Calculated properties

[r2SCAN] CaNi2As2 (calcium nickel arsenide) (space group I4/mmm): ρλ along the c-axis = 9.364 10⁻¹⁶ Ω m²
[PBEsol] SrMgGa4 intermetallic (space group P6/mmm): ρλ along the c-axis = 16.13 10⁻¹⁶ Ω m²
[r2SCAN] TaGe2 (space group P4/nmm): ρλ along the c-axis = 50.58 10⁻¹⁶ Ω m²
[r2SCAN] NiGaSb (nickel gallium antimonide) (space group R-3m): ρλ along the c-axis = 10.49 10⁻¹⁶ Ω m²
[PBEsol] Ta2TiWC2 (tantalum titanium tungsten carbide) (space group P3m1): ρλ along the c-axis = 71.50 10⁻¹⁶ Ω m²
[PBEsol] rutile-type iridium oxide: ρλ along the c-axis = 15.18 10⁻¹⁶ Ω m²
[r2SCAN] RuCu2Al3 (space group P4/mmm): ρλ along the c-axis = 23.20 10⁻¹⁶ Ω m²
[r2SCAN] Co2Zn2Si (cobalt zinc silicide) (space group P-3m1): ρλ along the c-axis = 22.71 10⁻¹⁶ Ω m²
[PBEsol] LaMgPd2Zn (space group I-4m2), on the lattice of SrMgPd2Zn: ρλ along the c-axis = 16.04 10⁻¹⁶ Ω m²
[r2SCAN] Au4Si (gold silicide) (space group I-42m): ρλ along the c-axis = 34.86 10⁻¹⁶ Ω m²
[r2SCAN] IrNiSb (iridium nickel antimonide) (space group P4/nmm): ρλ along the c-axis = 42.42 10⁻¹⁶ Ω m²
[PBEsol] Pd3Te2 (palladium telluride) (space group R32): ρλ along the c-axis = 21.46 10⁻¹⁶ Ω m²